## amorphous SiO2 with 4.1 OH per nm², band of the bend of CH bonded to two C and Ru (mixed with the C-C stretch of CH bonded to two C and Ru; the 2nd highest in wavenumber of 4 such; 2 modes per cell) at the reacting site before the step O-H* + O-Ru(C5H5)* → (O)2Ru* + CpH (earlier: RuCp2 binds at O-H and loses Cp as CpH), 1.5 nm² cell
r2SCAN+rVV10 results
remark: one small patch, and a learned potential made the glass
contrib. of named motion to band: 79 %